formula; symmetry; system; method; remark; result
(112̄0)-oriented Ni₂Ga₂Al surface; P3̄m1, no. 164; 8.0 Å thin film; HSE06 hybrid DFT; doubtful: it includes the strain energy of another functional's geometry; E_surf 1.59 J/m2
RbGa₂F₇; Cmmm, no. 65; -; r2SCAN meta-GGA; -; E_f -2.88 eV per atom
HfTi₃N; Pmn2₁, no. 31; neutral hafnium self-interstitial (Hfᵢ), 30 atoms/cell; HISS; -; density of states N(E) averaged over approximately E_F ± 0.4 eV 0.403 states/eV per atom
NbVNi; Amm2, no. 38; zirconium at the vanadium position (Zr_V) (site 1 of 3), 1 out of 12; HSE06 hybrid DFT; -; substitution energy E_sub 1.65 eV
Ba3Lu2O6; I4/mmm; (101) surface, 8.4 Å film; r2SCAN meta-GGA; -; E_surf 0.76 J/m2
BaMnFeAs2; I-4m2; -; DFT (PBEsol); doubtful; theoretical band gap E_g 0.00 eV
RbKBi2O4; C2; (100) surface, 16.3 Å film; HSE06 hybrid DFT; -; theoretical band gap E_g 3.02 eV
CsTeSe3; P21/c; (001) surface, 6.5 Å film; HSE06 hybrid DFT; -; "mean NN distance 2.656 Å; film thickness measured between the outermost atomic centers 5.261 Å; closest atom–atom distance 2.364 Å"